First-principles data

r²SCAN+rVV10 run on MoO2I2 (C2/c), at 4 GPa (remark: doubtful: two programs disagree under rVV10) finished: shortest O–neighbor distance in the first coordination shell = 1.734 angstrom
r²SCAN run on CaNb2O6 (C2/m) finished: shortest O–neighbor distance in the first coordination shell = 1.806 angstrom, first-shell O bond distance (max.) = 2.230 angstrom
r²SCAN run on SrO2 (C2/c) finished: shortest O–neighbor distance in the first coordination shell = 1.504 angstrom, first-shell O bond distance (max.) = 1.504 angstrom
r²SCAN run on LaLuNb2O8 (Cm) finished: shortest O–neighbor distance in the first coordination shell = 1.819 angstrom, first-shell O bond distance (max.) = 2.394 angstrom
r²SCAN run on Rb2Li2ThO4 (C2/m) finished: shortest O–neighbor distance in the first coordination shell = 1.928 angstrom, first-shell O bond distance (max.) = 2.303 angstrom
r²SCAN run on Ta2O5 (Pmmn), -3% biaxial strain in the (001) plane (remark: doubtful) finished: shortest O–neighbor distance in the first coordination shell = 1.802 angstrom, first-shell O bond distance (max.) = 2.165 angstrom
HSE06 run on Cd2HfO4 (C2/m) finished: shortest O–neighbor distance in the first coordination shell = 2.064 angstrom
r²SCAN run on two-layer pseudowollastonite (CaSiO3) (C2/c) finished: shortest O–neighbor distance in the first coordination shell = 1.586 angstrom, first-shell O bond distance (max.) = 1.665 angstrom
r²SCAN run on V3GaO8 (Cm) finished: shortest O–neighbor distance in the first coordination shell = 1.648 angstrom, first-shell O bond distance (max.) = 2.217 angstrom
HSE06 run on Ba2SrPbPt2O6 (Cm) finished: shortest O–neighbor distance in the first coordination shell = 2.016 angstrom, first-shell O bond distance (max.) = 2.064 angstrom